In3P2Sb(11-20) surface [P3m1, trigonal], film thickness 8.6 Å; hybrid DFT (HSE06); electron affinity χ: 3.63 eV